{"formula": "YFeAsO6", "sg": "P2_1/c", "xc": "r2SCAN+U+rVV10", "E_form [eV/atom]": -2.22}
{"formula": "BaGe2NbN5", "sg": "P21", "xc": "r²SCAN", "E_form [eV/atom]": -0.68}
{"formula": "MgWN2", "sg": "R3m", "xc": "r²SCAN", "E_form [eV/atom]": -1.06}
{"formula": "MgMnFeS3", "sg": "P4/nmm", "xc": "r2SCAN+rVV10", "E_form [eV/atom]": -1.05}
{"formula": "FeO(OH)·H2O", "sg": "P2_1/c", "observed": "Fe(OH)3 (amorphous): formation enthalpy -196.7 kcal/mol, or -1.219 eV/atom (298 K)", "xc": "r2SCAN+U+rVV10", "E_form [eV/atom]": -1.27}
{"formula": "MoPd15Be16", "sg": "Fm-3m", "xc": "GGA-PBEsol", "E_form [eV/atom]": -0.56}
{"formula": "AgPtAuO2", "sg": "P2/m", "xc": "r²SCAN", "E_form [eV/atom]": -0.36}
{"formula": "Na2Cd2OTe2", "sg": "I4/mmm", "xc": "GGA-PBEsol", "E_form [eV/atom]": -0.79}